DFT results

formula  symmetry  system  functional  specific surface energy [J/m^2]
Ta₅Pt  C2/m, no. 12  (100)-oriented surface, 4.8-Å-thick slab  EAM (force field)  2.51